Simulation summary

| formula | symmetry | system | functional | remark | result |
|---|---|---|---|---|---|
| (010) monoclinic Cd3Zn2S2Se3 surface | Cm | 6.2 Å film | DFT (PBE) | - | mean distance to the nearest neighbour 2.436 Å; distance between the film's outermost nuclei 4.682 Å; shortest distance between two atoms 2.276 Å |
| BeOs2Si | - | (110) film, about 8 Å thick (on the ordered crystal's own axes), with Cd for the outermost Be | DFT (PBEsol) | - | mean distance to the nearest neighbour 2.473 Å; height between the outermost atoms 8.227 Å; distance from a replaced site to the nearest atom of the rest of the film 2.765 Å |
| AuAg | - | film with its surfaces parallel to the (11-20) planes, about 9 Å thick ({110} on the underlying cubic axes), with Mg for the outermost Ag | DFT (PBEsol) | - | mean distance to the nearest neighbour 2.778 Å; height between the outermost atoms 7.194 Å; distance from a replaced site to the nearest atom of the rest of the film 2.792 Å |
| tetragonal SnCuO2 | P4mm | isolated sheet, 3 layers | PBE+D3(BJ) | - | mean distance to the nearest neighbour 2.028 Å; height between the outermost atoms 9.984 Å; mean spacing of the layers 4.226 Å |
| alpha-GeSe | Pnma | isolated sheet, 2 layers | rev-vdW-DF2 | - | mean distance to the nearest neighbour 2.559 Å; height between the outermost atoms 8.146 Å; mean spacing of the layers 5.546 Å |
| (100) tetragonal BaPtSi3 surface | I4mm | 6.6 Å film | DFT (r2SCAN) | - | mean distance to the nearest neighbour 2.624 Å; distance between the film's outermost nuclei 4.783 Å; shortest distance between two atoms 2.372 Å |
| (100) orthorhombic AgCu2Sn surface | Pmn21 | 8.9 Å film | DFT (PBEsol) | - | mean distance to the nearest neighbour 2.651 Å; distance between the film's outermost nuclei 6.925 Å; shortest distance between two atoms 2.590 Å |
| (010) monoclinic Ge2STe surface | Cm | 8.0 Å film | DFT (PBEsol) | - | mean distance to the nearest neighbour 2.533 Å; distance between the film's outermost nuclei 6.308 Å; shortest distance between two atoms 2.434 Å |
| (010) monoclinic ZnGeN2 surface | P21/c | 12.7 Å film | DFT (PBEsol) | - | mean distance to the nearest neighbour 1.868 Å; distance between the film's outermost nuclei 11.27 Å; shortest distance between two atoms 1.743 Å |
| tetragonal InP | P4/nmm | isolated sheet, 4 layers | PBE+D3(BJ) | - | mean distance to the nearest neighbour 2.678 Å; height between the outermost atoms 15.74 Å; mean spacing of the layers 4.255 Å |
| (010) orthorhombic CoB4 surface | Pnnm | 8.0 Å film | DFT (PBEsol) | - | mean distance to the nearest neighbour 1.752 Å; distance between the film's outermost nuclei 7.270 Å; shortest distance between two atoms 1.670 Å |
| monoclinic W2Se3Te | C2/m | isolated sheet, 1 layer | PBE+D3(BJ) | - | mean distance to the nearest neighbour 2.569 Å; height between the outermost atoms 3.585 Å; lattice constant a 3.342 Å; lattice constant b 5.775 Å |
| (100) monoclinic Sc4YN5 surface | C2/m | 14.1 Å film | DFT (r2SCAN) | - | mean distance to the nearest neighbour 2.150 Å; distance between the film's outermost nuclei 12.58 Å; shortest distance between two atoms 2.008 Å |
| (100) monoclinic ZnSnO3 surface | C2/m | 12.6 Å film | DFT (PBE) | - | mean distance to the nearest neighbour 1.983 Å; distance between the film's outermost nuclei 10.67 Å; shortest distance between two atoms 1.928 Å |
| ScVTe10 | Amm2 | sheet, 2 layers | PBE+D3(BJ) | - | mean distance to the nearest neighbour 2.822 Å; height between the outermost atoms 12.35 Å; mean spacing of the layers 7.160 Å |
| (010) orthorhombic CaZrSi2 surface | Amm2 | 8.2 Å film | DFT (PBE) | - | mean distance to the nearest neighbour 2.640 Å; distance between the film's outermost nuclei 6.841 Å; shortest distance between two atoms 2.392 Å |
| (11-20) rhombohedral Hg2STe surface | R3m | 8.8 Å film | DFT (r2SCAN) | - | mean distance to the nearest neighbour 2.573 Å; distance between the film's outermost nuclei 7.617 Å; shortest distance between two atoms 2.484 Å |
| Ca | - | (110) film, about 10 Å thick, with La for the outermost Ca | DFT (PBEsol) | - | mean distance to the nearest neighbour 3.750 Å; height between the outermost atoms 7.473 Å; distance from a replaced site to the nearest atom of the rest of the film 3.737 Å |
| (111) L12 ScAl3 surface | - | 7.1 Å film | DFT (PBEsol) | - | mean distance to the nearest neighbour 2.832 Å; distance between the film's outermost nuclei 4.915 Å; shortest distance between two atoms 2.819 Å |
| (11-20) trigonal InGaN2 surface | P3m1 | 10.1 Å film | DFT (PBEsol) | - | mean distance to the nearest neighbour 1.959 Å; distance between the film's outermost nuclei 8.756 Å; shortest distance between two atoms 1.850 Å |
| (110) CuAu-type NiPt surface | - | 3.8 Å film | DFT (PBE) | - | mean distance to the nearest neighbour 2.549 Å; distance between the film's outermost nuclei 1.878 Å; shortest distance between two atoms 2.549 Å |
| (11-20) rhombohedral Si5CGe4 surface | R3m | 7.5 Å film | DFT (PBEsol) | - | mean distance to the nearest neighbour 2.227 Å; distance between the film's outermost nuclei 6.996 Å; shortest distance between two atoms 1.802 Å |
| (110) body-centered cubic Li surface | - | 9.7 Å film | DFT (PBEsol) | - | mean distance to the nearest neighbour 2.900 Å; distance between the film's outermost nuclei 7.109 Å; shortest distance between two atoms 2.900 Å |
| InGa7Se5S3 | - | isolated sheet | DFT (PBE) | - | mean distance to the nearest neighbour 2.445 Å; height between the outermost atoms 5.139 Å; lattice constant a 3.782 Å; lattice constant b 13.11 Å; mean distance from In to its 4 nearest neighbours 2.607 Å; mean distance from Ga to its 4 nearest neighbours 2.470 Å |
| (11-20) trigonal PbSiC2 surface | P3m1 | 8.5 Å film | DFT (PBE) | - | mean distance to the nearest neighbour 2.002 Å; distance between the film's outermost nuclei 8.065 Å; shortest distance between two atoms 1.774 Å |
| (11-20) rhombohedral ZnAl3C3 surface | R3m | 8.4 Å film | DFT (PBEsol) | - | mean distance to the nearest neighbour 1.958 Å; distance between the film's outermost nuclei 6.875 Å; shortest distance between two atoms 1.920 Å |
| CaCo2As2 | - | film with its surfaces parallel to the (101) planes, about 7 Å thick (on the ordered crystal's own axes), with P for the outermost As | DFT (PBEsol) | - | mean distance to the nearest neighbour 2.318 Å; height between the outermost atoms 6.122 Å; distance from a replaced site to the nearest atom of the rest of the film 2.112 Å |
| α-Ga2O3 | R-3c | (0001) surface, 6.7 Å film | DFT (r2SCAN) | - | mean distance to the nearest neighbour 1.865 Å; distance between the film's outermost nuclei 4.558 Å; shortest distance between two atoms 1.779 Å |
| HfZrO4 | I-4m2 | (100) surface, 6.0 Å film | DFT (PBE) | - | mean distance to the nearest neighbour 1.998 Å; distance between the film's outermost nuclei 4.859 Å; shortest distance between two atoms 1.912 Å |
| (001) tetragonal AuZr2 surface | I4/mmm | 11.4 Å film | DFT-LDA | - | mean distance to the nearest neighbour 2.908 Å; distance between the film's outermost nuclei 9.209 Å; shortest distance between two atoms 2.905 Å |
| (100) orthorhombic NiFe surface | Pmmn | 6.3 Å film | DFT (PBEsol) | - | mean distance to the nearest neighbour 2.381 Å; distance between the film's outermost nuclei 4.903 Å; shortest distance between two atoms 2.353 Å |
| arsenopyrite (FeAsS) | - | (001) surface plane, 8.0 Å film | DFT (PBE) | doubtful | mean distance to the nearest neighbour 2.209 Å; distance between the film's outermost nuclei 6.177 Å; shortest distance between two atoms 2.129 Å |